Computed values

Q: What does HSE06 give for Nb4TiZr3O12N4 (space group Cm, No. 8)?
A: The electronic contribution to the dielectric constant is 5.60, the lowest optical phonon frequency ω_opt(Γ) is 23 1/cm and the highest Γ-point phonon frequency including LO–TO splitting is 918 1/cm.

Task: estimate the HSE06 result for Re2TiO6 (space group P-31m, No. 162).
Answer: calculated direct band gap 0.15 eV